Relaxed structures from a DFT study of Ge at the Σ9 (221)[1-10] symmetric tilt grain boundary in fcc Rh

They can include metastable forms and reference structures, such as a clean host or a free molecule. Learned potentials proposed many of the starting structures, and made any amorphous part.

A periodic cell (GeRh151), relaxed in r2SCAN with the first 24 atoms held:
152
Lattice="5.3749 8.0623 0 -5.3749 8.0623 0 0 0 24.6096" pbc="T T T"
Rh 0.672 2.05 0.546
Rh -2.016 10.112 0.546
Rh 0.672 10.112 0.546
Rh 3.359 10.112 0.546
Rh -0.672 4.211 1.101
Rh 2.016 4.21 1.101
Rh -0.672 12.273 1.101
Rh 2.016 12.273 1.101
Rh -2.016 6.545 1.684
Rh 0.672 6.545 1.684
Rh 3.359 6.545 1.684
Rh 0.672 14.607 1.684
Rh -0.672 2.514 22.925
Rh -3.359 10.576 22.925
Rh -0.672 10.576 22.925
Rh 2.016 10.576 22.925
Rh -4.703 8.241 23.508
Rh -2.016 8.241 23.508
Rh 0.672 8.241 23.508
Rh 3.359 8.241 23.508
Rh -3.359 6.081 24.064
Rh -0.672 6.081 24.064
Rh 2.016 6.081 24.064
Rh -0.672 14.143 24.064
Rh -3.361 8.732 2.37
Rh -0.672 8.732 2.369
Rh 2.014 8.731 2.365
Rh 4.702 8.732 2.365
Rh 0.671 2.922 3.014
Rh -2.017 10.985 3.016
Rh 0.671 10.984 3.013
Rh 3.358 10.985 3.014
Rh -3.36 5.172 3.611
Rh -0.673 5.172 3.611
Rh 2.017 5.169 3.611
Rh -0.675 13.231 3.611
Rh -4.707 7.392 4.249
Rh 0.671 7.393 4.249
Rh 3.358 7.395 4.246
Rh -2.017 7.394 4.258
Rh -0.673 1.573 4.904
Rh -3.361 9.637 4.908
Rh -0.673 9.637 4.908
Rh 2.014 9.636 4.904
Rh -2.016 3.833 5.521
Rh 0.672 3.832 5.518
Rh -2.016 11.893 5.529
Rh 0.671 11.895 5.519
Rh -3.366 6.051 6.16
Rh -0.667 6.05 6.159
Rh 2.017 6.054 6.154
Rh -0.676 14.116 6.154
Rh -4.705 8.276 6.789
Rh -2.017 8.271 6.785
Rh 0.67 8.276 6.789
Rh 3.357 8.276 6.785
Rh -0.671 2.475 7.402
Rh -3.358 10.536 7.414
Rh -0.674 10.536 7.414
Rh 2.014 10.538 7.402
Rh -2.015 4.723 8.059
Rh 0.673 4.715 8.057
Rh -2.016 12.769 8.073
Rh 0.671 12.779 8.057
Rh -3.36 6.943 8.708
Rh -0.672 6.942 8.707
Rh 2.015 6.935 8.697
Rh -0.673 14.997 8.697
Rh 0.67 1.126 9.295
Rh -2.017 9.181 9.295
Rh 0.673 9.189 9.295
Rh 3.359 9.188 9.292
Rh -0.676 3.387 9.931
Rh 2.018 11.449 9.932
Rh 2.012 3.371 9.99
Rh -0.67 11.435 9.988
Rh -2.017 5.582 10.62
Rh 0.674 5.567 10.62
Rh 3.358 5.569 10.631
Rh 0.667 13.63 10.62
Rh -3.377 7.921 11.236
Rh -0.655 7.916 11.231
Rh 2.019 7.891 11.207
Rh 4.699 7.891 11.207
Rh 0.618 2.006 11.749
Ge -2.016 10.008 11.745
Rh 0.719 10.068 11.749
Rh 3.357 10.063 11.757
Rh -3.36 6.004 12.85
Rh -0.677 6.003 12.85
Rh 2.006 6.019 12.854
Rh -0.669 14.082 12.855
Rh -2.017 11.899 13.3
Rh -2.017 3.852 13.419
Rh 0.662 3.855 13.421
Rh 0.679 11.918 13.421
Rh -3.365 9.561 13.934
Rh -0.676 9.56 13.933
Rh -0.675 1.505 13.988
Rh 2.011 9.567 13.987
Rh -4.705 7.387 14.669
Rh -2.017 7.385 14.67
Rh 0.67 7.388 14.669
Rh 3.357 7.39 14.673
Rh -3.361 5.139 15.321
Rh -0.673 5.14 15.321
Rh 2.02 5.136 15.315
Rh -0.677 13.2 15.316
Rh 0.673 2.89 15.912
Rh -2.017 10.949 15.869
Rh 0.667 10.952 15.911
Rh 3.358 10.951 15.918
Rh -3.358 8.732 16.539
Rh -0.676 8.732 16.54
Rh 2.012 8.73 16.55
Rh 4.705 8.73 16.55
Rh -2.016 6.491 17.205
Rh 0.674 6.487 17.205
Rh 3.358 6.488 17.207
Rh 0.668 14.55 17.206
Rh -0.674 4.228 17.821
Rh 2.016 4.226 17.815
Rh -0.678 12.288 17.814
Rh 2.011 12.29 17.821
Rh -2.018 10.075 18.443
Rh 0.672 2.011 18.454
Rh 0.668 10.073 18.454
Rh 3.357 10.072 18.457
Rh -3.362 7.855 19.083
Rh -0.671 7.855 19.083
Rh 2.016 7.856 19.092
Rh 4.702 7.856 19.092
Rh -2.018 5.593 19.698
Rh 0.671 5.594 19.702
Rh 3.357 5.594 19.701
Rh 0.668 13.656 19.702
Rh -0.673 3.356 20.363
Rh 2.014 3.356 20.361
Rh -0.675 11.418 20.361
Rh 2.012 11.418 20.364
Rh 0.671 1.132 20.997
Rh -2.017 9.196 20.991
Rh 0.67 9.194 20.997
Rh 3.358 9.195 20.997
Rh -3.361 6.948 21.591
Rh -0.674 6.948 21.591
Rh 2.014 6.947 21.595
Rh -0.673 15.01 21.596
Rh -2.017 4.699 22.241
Rh 0.671 4.698 22.243
Rh -2.017 12.76 22.243
Rh 0.67 12.76 22.244

A periodic cell (GeRh151), relaxed in r2SCAN with the first 24 atoms held:
152
Lattice="5.3749 8.0623 0 -5.3749 8.0623 0 0 0 24.6096" pbc="T T T"
Rh 0.672 2.05 0.546
Rh -2.016 10.112 0.546
Rh 0.672 10.112 0.546
Rh 3.359 10.112 0.546
Rh -0.672 4.211 1.101
Rh 2.016 4.21 1.101
Rh -0.672 12.273 1.101
Rh 2.016 12.273 1.101
Rh -2.016 6.545 1.684
Rh 0.672 6.545 1.684
Rh 3.359 6.545 1.684
Rh 0.672 14.607 1.684
Rh -0.672 2.514 22.925
Rh -3.359 10.576 22.925
Rh -0.672 10.576 22.925
Rh 2.016 10.576 22.925
Rh -4.703 8.241 23.508
Rh -2.016 8.241 23.508
Rh 0.672 8.241 23.508
Rh 3.359 8.241 23.508
Rh -3.359 6.081 24.064
Rh -0.672 6.081 24.064
Rh 2.016 6.081 24.064
Rh -0.672 14.143 24.064
Rh -3.36 8.727 2.363
Rh -0.672 8.726 2.364
Rh 2.015 8.727 2.363
Rh 4.702 8.726 2.365
Rh 0.671 2.914 3.012
Rh -2.016 10.976 3.012
Rh 0.671 10.976 3.012
Rh 3.359 10.977 3.012
Rh -3.359 5.161 3.605
Rh -0.672 5.161 3.609
Rh 2.015 5.161 3.605
Rh -0.672 13.222 3.613
Rh -4.703 7.383 4.244
Rh -2.017 7.382 4.246
Rh 0.671 7.383 4.246
Rh 3.357 7.383 4.244
Rh -0.673 1.557 4.905
Rh -3.361 9.62 4.9
Rh -0.673 9.619 4.903
Rh 2.015 9.62 4.9
Rh -2.015 3.82 5.515
Rh 0.672 3.819 5.515
Rh -2.018 11.877 5.518
Rh 0.675 11.878 5.518
Rh -0.672 14.093 6.143
Rh -3.363 6.039 6.151
Rh -0.672 6.038 6.152
Rh 2.018 6.038 6.151
Rh -4.709 8.252 6.79
Rh -2.019 8.258 6.785
Rh 0.673 8.257 6.786
Rh 3.363 8.253 6.79
Rh -0.672 2.455 7.395
Rh -3.355 10.521 7.39
Rh -0.671 10.52 7.401
Rh 2.012 10.521 7.39
Rh -2.014 4.692 8.057
Rh 0.672 4.692 8.058
Rh -2.016 12.757 8.058
Rh 0.673 12.757 8.058
Rh -3.359 6.913 8.692
Rh -0.672 6.913 8.699
Rh 2.014 6.912 8.693
Rh -0.672 14.97 8.731
Rh 0.675 1.113 9.276
Rh -2.014 9.165 9.287
Rh 0.672 9.165 9.287
Rh 3.356 9.176 9.276
Rh -0.672 3.345 9.943
Rh 2.018 3.345 9.936
Rh -0.672 11.41 9.937
Rh 2.013 11.407 9.935
Rh -2.016 5.521 10.634
Rh 0.671 5.521 10.633
Rh 3.339 5.517 10.64
Rh 0.691 13.579 10.641
Rh -3.348 7.857 11.181
Rh -0.671 7.882 11.204
Rh 2.007 7.857 11.182
Ge 4.703 7.922 11.159
Rh 0.657 1.956 11.77
Rh -2.027 10.028 11.758
Rh 0.681 10.029 11.758
Rh 3.372 10.02 11.77
Rh -0.675 14.165 12.807
Rh -3.351 6.029 12.865
Rh -0.675 6.023 12.857
Rh 2 6.028 12.865
Rh -2.018 3.869 13.405
Rh 0.669 3.868 13.404
Rh -2.019 11.936 13.378
Rh 0.671 11.937 13.377
Rh -0.676 1.566 14.032
Rh -3.365 9.606 13.997
Rh -0.675 9.609 13.983
Rh 2.013 9.606 13.998
Rh -4.701 7.423 14.67
Rh -2.016 7.416 14.671
Rh 0.669 7.415 14.672
Rh 3.354 7.423 14.671
Rh -3.371 5.158 15.319
Rh -0.673 5.16 15.318
Rh 2.024 5.158 15.319
Rh -0.674 13.229 15.291
Rh 0.675 2.918 15.925
Rh -2.014 10.98 15.911
Rh 0.668 10.98 15.911
Rh 3.353 10.981 15.925
Rh -0.673 8.753 16.548
Rh -3.355 8.751 16.555
Rh 2.01 8.751 16.555
Rh 4.702 8.751 16.555
Rh -2.016 6.505 17.206
Rh 0.67 6.505 17.206
Rh 3.359 6.511 17.207
Rh 0.67 14.573 17.206
Rh -0.675 4.248 17.828
Rh 2.014 4.247 17.825
Rh -0.675 12.314 17.815
Rh 2.011 12.31 17.825
Rh 0.672 2.027 18.461
Rh -2.016 10.091 18.457
Rh 0.669 10.091 18.457
Rh 3.356 10.09 18.46
Rh -3.359 7.87 19.092
Rh -0.672 7.869 19.089
Rh 2.015 7.87 19.092
Rh 4.703 7.869 19.09
Rh -2.018 5.608 19.705
Rh 0.67 5.608 19.705
Rh 3.358 5.61 19.704
Rh 0.668 13.672 19.704
Rh -0.674 3.367 20.367
Rh 2.014 3.368 20.366
Rh -0.674 11.431 20.361
Rh 2.013 11.431 20.366
Rh 0.67 1.142 20.999
Rh -2.016 9.204 20.996
Rh 0.67 9.204 20.996
Rh 3.358 9.204 20.999
Rh -3.36 6.955 21.596
Rh -0.673 6.955 21.596
Rh 2.014 6.955 21.596
Rh -0.673 15.018 21.598
Rh -2.018 4.703 22.245
Rh 0.671 4.703 22.245
Rh -2.017 12.766 22.245
Rh 0.67 12.765 22.245

A periodic cell (GeRh151), relaxed in r2SCAN with the first 24 atoms held:
152
Lattice="5.3749 8.0623 0 -5.3749 8.0623 0 0 0 24.6096" pbc="T T T"
Rh 0.672 2.05 0.546
Rh -2.016 10.112 0.546
Rh 0.672 10.112 0.546
Rh 3.359 10.112 0.546
Rh -0.672 4.211 1.101
Rh 2.016 4.21 1.101
Rh -0.672 12.273 1.101
Rh 2.016 12.273 1.101
Rh -2.016 6.545 1.684
Rh 0.672 6.545 1.684
Rh 3.359 6.545 1.684
Rh 0.672 14.607 1.684
Rh -0.672 2.514 22.925
Rh -3.359 10.576 22.925
Rh -0.672 10.576 22.925
Rh 2.016 10.576 22.925
Rh -4.703 8.241 23.508
Rh -2.016 8.241 23.508
Rh 0.672 8.241 23.508
Rh 3.359 8.241 23.508
Rh -3.359 6.081 24.064
Rh -0.672 6.081 24.064
Rh 2.016 6.081 24.064
Rh -0.672 14.143 24.064
Rh -3.361 8.727 2.364
Rh -0.673 8.729 2.374
Rh 2.016 8.728 2.364
Rh 4.702 8.729 2.364
Rh 0.671 2.918 3.012
Rh -2.017 10.98 3.011
Rh 0.671 10.981 3.011
Rh 3.358 10.981 3.012
Rh -3.362 5.163 3.607
Rh -0.672 5.164 3.608
Rh 2.016 5.163 3.606
Rh -0.672 13.224 3.613
Rh -4.707 7.387 4.245
Rh -2.023 7.382 4.248
Rh 0.676 7.383 4.248
Rh 3.36 7.387 4.245
Rh -0.673 1.565 4.902
Rh -3.359 9.628 4.903
Rh -0.673 9.62 4.892
Rh 2.013 9.629 4.903
Rh -2.015 3.827 5.519
Rh 0.672 3.826 5.519
Rh -2.013 11.884 5.521
Rh 0.67 11.884 5.522
Rh -3.359 6.045 6.147
Rh 2.015 6.045 6.146
Rh -0.672 6.051 6.151
Rh -0.673 14.102 6.153
Rh -4.704 8.26 6.786
Rh -2.016 8.268 6.786
Rh 0.67 8.267 6.785
Rh 3.357 8.261 6.787
Rh -0.671 2.459 7.402
Rh -3.363 10.523 7.396
Rh -0.672 10.526 7.408
Rh 2.019 10.523 7.397
Rh -2.011 4.711 8.052
Rh 0.668 4.711 8.052
Rh -2.02 12.756 8.07
Rh 0.675 12.757 8.069
Rh -3.36 6.92 8.696
Rh -0.672 6.927 8.7
Rh 2.015 6.921 8.695
Rh -0.672 14.98 8.699
Rh 0.671 1.1 9.295
Rh -2.017 9.183 9.284
Rh 0.674 9.182 9.284
Rh 3.36 9.163 9.295
Rh -0.672 3.364 9.939
Rh 1.966 3.358 9.927
Rh 2.065 11.421 9.928
Ge -0.673 11.456 9.983
Rh 3.368 5.532 10.63
Rh -2.021 5.552 10.624
Rh 0.678 5.551 10.624
Rh 0.661 13.591 10.628
Rh -3.356 7.891 11.201
Rh -0.671 7.903 11.204
Rh 2.012 7.892 11.202
Rh 4.703 7.882 11.206
Rh -2.006 10.068 11.743
Rh 0.658 10.071 11.742
Rh 0.672 1.981 11.762
Rh 3.357 10.045 11.761
Rh -0.674 6.026 12.847
Rh -3.358 6.025 12.854
Rh 2.011 6.026 12.855
Rh -0.674 14.091 12.864
Rh -2.018 3.865 13.397
Rh 0.672 3.865 13.397
Rh -2.017 11.933 13.419
Rh 0.67 11.933 13.42
Rh -0.676 1.528 13.99
Rh -3.353 9.594 13.984
Rh -0.675 9.587 13.976
Rh 2.002 9.594 13.982
Rh -4.703 7.407 14.671
Rh -2.016 7.406 14.669
Rh 0.669 7.406 14.67
Rh 3.356 7.407 14.672
Rh -3.357 5.156 15.32
Rh -0.673 5.153 15.314
Rh 2.012 5.156 15.321
Rh -0.673 13.218 15.325
Rh 0.671 2.904 15.912
Rh -2.016 10.968 15.919
Rh 0.669 10.968 15.919
Rh 3.357 10.966 15.912
Rh -3.36 8.744 16.548
Rh 2.015 8.744 16.548
Rh 4.703 8.743 16.55
Rh -0.672 8.743 16.552
Rh -2.015 6.502 17.208
Rh 0.67 6.502 17.209
Rh 3.358 6.503 17.212
Rh 0.672 14.565 17.212
Rh -0.675 4.239 17.819
Rh 2.013 4.241 17.824
Rh -0.675 12.303 17.827
Rh 2.013 12.303 17.823
Rh 0.67 2.022 18.456
Rh -2.017 10.085 18.458
Rh 0.67 10.085 18.458
Rh 3.357 10.085 18.456
Rh -3.359 7.866 19.09
Rh -0.672 7.865 19.09
Rh 2.015 7.866 19.091
Rh 4.703 7.865 19.091
Rh -2.017 5.603 19.703
Rh 0.67 5.603 19.704
Rh 3.357 5.604 19.706
Rh 0.67 13.666 19.706
Rh -0.674 3.363 20.364
Rh 2.013 3.363 20.365
Rh -0.674 11.425 20.366
Rh 2.014 11.425 20.365
Rh 0.67 1.139 20.997
Rh -2.017 9.2 20.999
Rh 0.671 9.2 20.999
Rh 3.358 9.2 20.997
Rh -3.361 6.952 21.596
Rh -0.673 6.953 21.595
Rh 2.014 6.952 21.596
Rh -0.673 15.014 21.596
Rh -2.017 4.701 22.244
Rh 0.67 4.701 22.245
Rh -2.017 12.763 22.245
Rh 0.67 12.763 22.246

A periodic cell (GeRh151), relaxed in r2SCAN with the first 24 atoms held:
152
Lattice="5.3749 8.0623 0 -5.3749 8.0623 0 0 0 24.6096" pbc="T T T"
Rh 0.672 2.05 0.546
Rh -2.016 10.112 0.546
Rh 0.672 10.112 0.546
Rh 3.359 10.112 0.546
Rh -0.672 4.211 1.101
Rh 2.016 4.21 1.101
Rh -0.672 12.273 1.101
Rh 2.016 12.273 1.101
Rh -2.016 6.545 1.684
Rh 0.672 6.545 1.684
Rh 3.359 6.545 1.684
Rh 0.672 14.607 1.684
Rh -0.672 2.514 22.925
Rh -3.359 10.576 22.925
Rh -0.672 10.576 22.925
Rh 2.016 10.576 22.925
Rh -4.703 8.241 23.508
Rh -2.016 8.241 23.508
Rh 0.672 8.241 23.508
Rh 3.359 8.241 23.508
Rh -3.359 6.081 24.064
Rh -0.672 6.081 24.064
Rh 2.016 6.081 24.064
Rh -0.672 14.143 24.064
Rh -3.36 8.733 2.364
Rh -0.672 8.733 2.364
Rh 2.016 8.731 2.365
Rh 4.701 8.731 2.364
Rh 0.671 2.922 3.012
Rh -2.016 10.982 3.021
Rh 0.671 10.986 3.012
Rh 3.358 10.986 3.011
Rh -3.36 5.171 3.608
Rh -0.672 5.17 3.608
Rh 2.014 5.172 3.607
Rh -0.672 13.235 3.607
Rh -4.704 7.395 4.243
Rh -2.017 7.394 4.244
Rh 0.67 7.395 4.243
Rh 3.358 7.395 4.253
Rh -0.675 1.574 4.902
Rh -3.363 9.633 4.906
Rh -0.671 9.633 4.905
Rh 2.016 9.637 4.903
Rh -2.015 3.835 5.518
Rh 0.672 3.835 5.52
Rh -2.015 11.896 5.506
Rh 0.672 11.898 5.52
Rh -3.36 6.059 6.151
Rh -0.672 6.058 6.151
Rh 2.015 6.06 6.153
Rh -0.672 14.123 6.153
Rh -4.699 8.284 6.778
Rh -2.016 8.281 6.789
Rh 0.666 8.285 6.778
Rh 3.358 8.275 6.792
Rh -0.67 2.472 7.402
Rh -3.358 10.539 7.403
Rh -0.673 10.539 7.403
Rh 2.014 10.535 7.403
Rh -2.016 12.782 8.029
Rh -2.015 4.722 8.056
Rh 0.672 4.72 8.053
Rh 0.672 12.783 8.053
Rh -3.359 6.946 8.695
Rh -0.672 6.945 8.695
Rh 2.016 6.94 8.726
Rh -0.673 15.003 8.726
Rh 0.672 1.12 9.296
Rh -2.017 9.198 9.298
Rh 0.671 9.182 9.296
Rh 3.358 9.19 9.292
Rh -0.668 3.379 9.931
Rh 2.019 3.405 9.947
Rh 2.012 11.443 9.932
Rh -0.674 11.465 9.946
Rh -2.015 5.564 10.622
Rh 0.656 5.562 10.615
Ge 3.359 5.554 10.587
Rh 0.688 13.625 10.614
Rh -3.363 7.905 11.214
Rh -0.67 7.905 11.214
Rh 2.019 7.93 11.237
Rh 4.698 7.927 11.233
Rh 0.671 2.006 11.76
Rh -2.017 10.071 11.762
Rh 0.669 10.069 11.761
Rh 3.359 10.09 11.755
Rh -3.369 6.011 12.849
Rh -0.668 6.012 12.849
Rh 2.029 5.986 12.818
Rh -0.692 14.048 12.817
Rh -2.018 3.862 13.417
Rh 0.669 3.852 13.415
Rh 0.671 11.915 13.414
Rh -2.018 11.884 13.464
Rh -0.676 1.503 13.979
Rh -3.363 9.564 13.982
Rh -0.677 9.565 13.983
Rh 2.013 9.565 13.978
Rh -4.706 7.387 14.668
Rh -2.018 7.385 14.671
Rh 0.669 7.387 14.668
Rh 3.356 7.38 14.651
Rh -3.363 5.141 15.322
Rh -0.671 5.14 15.32
Rh 2.016 5.14 15.317
Rh -0.674 13.202 15.317
Rh 0.669 2.888 15.915
Rh -2.018 10.944 15.931
Rh 0.671 10.95 15.915
Rh 3.357 10.95 15.914
Rh -3.365 8.723 16.547
Rh -0.669 8.724 16.548
Rh 2.016 8.727 16.547
Rh 4.699 8.727 16.546
Rh -2.017 6.49 17.213
Rh 0.671 6.49 17.211
Rh 3.357 6.49 17.204
Rh 0.669 14.553 17.211
Rh -0.675 4.229 17.823
Rh 2.012 4.229 17.825
Rh -0.675 12.291 17.825
Rh 2.012 12.291 17.823
Rh 0.669 2.01 18.456
Rh -2.018 10.07 18.454
Rh 0.671 10.072 18.456
Rh 3.358 10.073 18.456
Rh -3.36 7.856 19.093
Rh -0.672 7.856 19.093
Rh 2.015 7.855 19.09
Rh 4.702 7.855 19.09
Rh -2.018 5.595 19.705
Rh 0.669 5.595 19.704
Rh 3.357 5.594 19.703
Rh 0.669 13.657 19.705
Rh -0.675 3.356 20.365
Rh 2.011 3.355 20.364
Rh -0.673 11.416 20.364
Rh 2.013 11.418 20.364
Rh 0.669 1.133 20.999
Rh -2.017 9.195 20.999
Rh 0.671 9.195 20.999
Rh 3.358 9.194 20.998
Rh -3.361 6.948 21.597
Rh -0.674 6.948 21.597
Rh 2.014 6.948 21.595
Rh -0.673 15.01 21.595
Rh -2.017 4.698 22.245
Rh 0.67 4.699 22.244
Rh -2.017 12.761 22.244
Rh 0.67 12.761 22.244

A periodic cell (GeRh151), relaxed in r2SCAN with the first 24 atoms held:
152
Lattice="5.3749 8.0623 0 -5.3749 8.0623 0 0 0 24.6096" pbc="T T T"
Rh 0.672 2.05 0.546
Rh -2.016 10.112 0.546
Rh 0.672 10.112 0.546
Rh 3.359 10.112 0.546
Rh -0.672 4.211 1.101
Rh 2.016 4.21 1.101
Rh -0.672 12.273 1.101
Rh 2.016 12.273 1.101
Rh -2.016 6.545 1.684
Rh 0.672 6.545 1.684
Rh 3.359 6.545 1.684
Rh 0.672 14.607 1.684
Rh -0.672 2.514 22.925
Rh -3.359 10.576 22.925
Rh -0.672 10.576 22.925
Rh 2.016 10.576 22.925
Rh -4.703 8.241 23.508
Rh -2.016 8.241 23.508
Rh 0.672 8.241 23.508
Rh 3.359 8.241 23.508
Rh -3.359 6.081 24.064
Rh -0.672 6.081 24.064
Rh 2.016 6.081 24.064
Rh -0.672 14.143 24.064
Rh -3.361 8.727 2.36
Rh -0.673 8.727 2.364
Rh 2.015 8.728 2.36
Rh 4.702 8.729 2.363
Rh 0.671 2.921 3.01
Rh -2.021 10.976 3.015
Rh 0.676 10.977 3.014
Rh 3.359 10.983 3.01
Rh -3.361 5.167 3.61
Rh -0.672 5.166 3.61
Rh 2.017 5.166 3.611
Rh -0.672 13.227 3.602
Rh -4.705 7.391 4.244
Rh -2.017 7.391 4.247
Rh 0.671 7.39 4.247
Rh 3.358 7.39 4.243
Rh -0.673 1.564 4.901
Rh -3.358 9.631 4.895
Rh -0.673 9.633 4.907
Rh 2.012 9.631 4.896
Rh -2.018 3.823 5.52
Rh 0.674 3.823 5.52
Rh -2.012 11.891 5.52
Rh 0.668 11.89 5.519
Rh -3.363 6.048 6.15
Rh -0.672 6.045 6.156
Rh 2.017 6.047 6.151
Rh -0.672 14.12 6.15
Rh -4.703 8.27 6.787
Rh -2.017 8.267 6.785
Rh 0.671 8.267 6.785
Rh 3.357 8.27 6.788
Rh -0.673 2.462 7.399
Rh -3.358 10.519 7.397
Rh -0.672 10.529 7.403
Rh 2.014 10.52 7.397
Rh -2.019 4.701 8.059
Rh 0.676 4.7 8.06
Rh -2.009 12.783 8.059
Rh 0.666 12.781 8.058
Rh -3.351 6.927 8.696
Rh -0.672 6.925 8.699
Rh 2.008 6.926 8.695
Ge -0.672 14.963 8.764
Rh 0.671 1.106 9.284
Rh -2.019 9.176 9.289
Rh 0.675 9.176 9.289
Rh 3.358 9.172 9.286
Rh -0.671 3.366 9.934
Rh 2.015 3.365 9.938
Rh -0.672 11.425 9.938
Rh 2.015 11.427 9.938
Rh -2.016 5.541 10.63
Rh 0.671 5.54 10.631
Rh 3.36 5.531 10.637
Rh 0.67 13.596 10.634
Rh -3.36 7.889 11.205
Rh -0.672 7.887 11.196
Rh 2.016 7.889 11.204
Rh 4.702 7.866 11.186
Rh 0.663 1.982 11.756
Rh -2.019 10.046 11.756
Rh 0.672 10.046 11.755
Rh 3.365 10.045 11.757
Rh -3.358 6.026 12.856
Rh -0.674 6.024 12.853
Rh 2.01 6.027 12.857
Rh -0.674 14.084 12.859
Rh -2.016 3.862 13.399
Rh 0.671 3.861 13.399
Rh -2.016 11.924 13.398
Rh 0.67 11.923 13.399
Rh -0.676 1.528 13.991
Rh -3.364 9.583 13.983
Rh -0.676 9.584 13.983
Rh 2.013 9.583 13.983
Rh -4.705 7.403 14.672
Rh -2.017 7.401 14.672
Rh 0.671 7.402 14.673
Rh 3.358 7.403 14.672
Rh -3.361 5.148 15.317
Rh -0.672 5.148 15.315
Rh 2.015 5.148 15.317
Rh -0.673 13.21 15.318
Rh 0.671 2.902 15.915
Rh -2.017 10.963 15.913
Rh 0.671 10.963 15.913
Rh 3.358 10.964 15.915
Rh -0.672 8.74 16.549
Rh -3.359 8.741 16.55
Rh 2.014 8.741 16.55
Rh 4.703 8.74 16.551
Rh -2.016 6.498 17.209
Rh 0.671 6.498 17.209
Rh 3.359 6.499 17.21
Rh 0.671 14.562 17.209
Rh -0.674 4.238 17.822
Rh 2.013 4.237 17.822
Rh -0.674 12.3 17.821
Rh 2.013 12.3 17.822
Rh 0.671 2.019 18.457
Rh -2.017 10.082 18.457
Rh 0.671 10.082 18.457
Rh 3.358 10.082 18.457
Rh -3.359 7.862 19.091
Rh -0.672 7.863 19.09
Rh 2.016 7.863 19.091
Rh 4.703 7.863 19.091
Rh -2.017 5.601 19.704
Rh 0.67 5.601 19.704
Rh 3.358 5.601 19.704
Rh 0.669 13.663 19.704
Rh -0.674 3.362 20.365
Rh 2.014 3.362 20.365
Rh -0.674 11.424 20.363
Rh 2.013 11.424 20.365
Rh 0.671 1.136 20.998
Rh -2.017 9.199 20.998
Rh 0.67 9.199 20.998
Rh 3.358 9.199 20.998
Rh -3.36 6.951 21.596
Rh -0.673 6.951 21.596
Rh 2.014 6.951 21.596
Rh -0.673 15.014 21.597
Rh -2.017 4.701 22.244
Rh 0.671 4.701 22.244
Rh -2.017 12.763 22.245
Rh 0.67 12.763 22.245
